Computed values

Crystal & Space group & System & Theory & Remark & Result \\
\hline
HZO & Pc & Si$_{Hf}$–V$_{O}$ complex, polar ortho. phase, Hf and Zr (001) planes stacked alternately, O site of coordination number 3, net charge -1, C1 defect symmetry & RPBE at r²SCAN's lattice & - & mean Si–O distance (defect Si to 2 O neighbours) 1.743 angstrom \\
oxygen vacancy close to the interface between amorphous Al$_{2}$O$_{3}$ and ($\bar{2}$01) β-Ga$_{2}$O$_{3}$ & - & 3.1 Å into the amorphous Al2O3 from interface 1, at a site bonded to 3 Al, Fermi level at the VBM of β-Ga2O3, against O2 molecules & HISS & one site in one model; not checked against measurements & E$_{form}$(q = +1) 2.04 eV; E$_{form}$(q = 0) 7.20 eV \\
Al$_{3}$Pd$_{2}$ & P$\bar{3}$m1 & freestanding 0.42-nm-thick (11$\bar{2}$0)-oriented thin film, 2-layer slab & PBEsol + non-self-consistent spin-orbit coupling on rescaled r²SCAN geometries & - & N(E$_{F}$) 0.737 states/(eV atom) \\
low-density amorphous InGaZnO$_{4}$ (5.53 g/cm³) & - & O atom (bonded to 1 In, 1 Ga and 1 Zn; to 1 In, 1 Ga and 2 Zn without the defect; 3.26 Å from the defect) at an O vacancy (charge +2; the missing O was bonded to 1 In, 1 Ga and 2 Zn; nearest metals Zn at 1.5 Å, Ga at 2.3 Å, In at 2.4 Å, Ga at 3.2 Å and Zn at 3.3 Å) & HSE06 on r²SCAN geometries & such values missed their lab check; a learned potential made the glass & nuclear quadrupole coupling constant C_Q of ¹⁷O 5.41 MHz \\
bare w-ZnO(10$\bar{1}$0) & - & Cl atom (bonded to 2 Zn of the surface) of reacted SiMe3Cl (split into C3H9Si (on O) and Cl (on Zn)), adsorbate coverage of 0.75 per nm² & PBEsol ΔSCF on r²SCAN+rVV10 geometries & not checked against measurements; other products may be lower & Cl 2p3/2 binding energy shift relative to Cl bonded to Si in gas-phase trimethylchlorosilane -1.56 eV \\
O-vacancy center plus extra H in the near-interface region of the Si$_{4}$O$_{5}$N$_{2}$/Si(001) structure & - & depth in a-Si$_{4}$O$_{5}$N$_{2}$ = 0.6 Å, relative to interface 1 & hybrid DFT (HSE06) & one site in one model; not checked against measurements & detachment energy of hydrogen as a free atom, with the charge state staying at +1 4.04 eV; detachment energy of hydrogen as a free atom, with the charge state staying at 0 3.05 eV; detachment energy of hydrogen as a free atom, with the charge state staying at -1 4.09 eV; H binding energy with respect to the isolated atom, Fermi energy at the valence-band edge of Si (positive if binding is favourable) 3.42 eV; energy gained on binding a free hydrogen atom when the Fermi level lies at silicon mid-gap 3.05 eV; binding energy referenced to a single H atom in vacuum (n-type limit with E$_{F}$ at the Si CBM, positive for exothermic binding) 3.60 eV \\
an extra Ge atom in amorphous Ti37Al27C36 & - & relaxed from the largest voids, mean over sites & DFT (r2SCAN) & this method missed its lab check; a learned potential made the glass; other atoms move most in some hops; an estimate, as the glass settled further at some sites; single hops understate the barrier to diffusion & E$_{sol}$ at the TS of the minimum-barrier hop (vs. bulk Ge) 1.55 eV \\
amorphous indium gallium zinc oxide with an atomic ratio of In:Ga:Zn = 3:2:1 & - & O atom (bonded to 3 In; 3.19 Å from the defect) at interstitial H (charge -1; as H on metal; nearest metals Zn at 1.7 Å, In at 2.0 Å, Ga at 3.0 Å, In at 3.3 Å and Zn at 3.4 Å) & LAK on r²SCAN geometries & such values missed their lab check; a learned potential made the glass; usually not the lowest form at this charge; includes a lasting rearrangement of the glass & nuclear quadrupole coupling constant C_Q of ¹⁷O 5.37 MHz \\